When monoclinic NaPS2 (space group C2/c) (constrained to the NaAsS2 lattice) is calculated with LDA (VWN), the computed minimum vertical band gap is 0.966 eV.